{"compound": "ScOCl", "space_group": "R3̄m, rhombohedral", "method": "rev-vdW-DF2", "calculated electronic band gap [eV]": 3.47}
{"compound": "H₅O₂F", "space_group": "C2, monoclinic", "method": "r2SCAN+rVV10", "ΔE_f [eV per atom]": -1.24}
{"compound": "ThB₄", "space_group": "P4/mbm, tetragonal", "method": "r²SCAN", "magnetization M [μ_B/atom]": 0.00}
{"compound": "VAg₂KS₄", "space_group": "I4̄2m, tetragonal", "method": "HSE", "calculated minimum direct band gap [eV]": 0.44}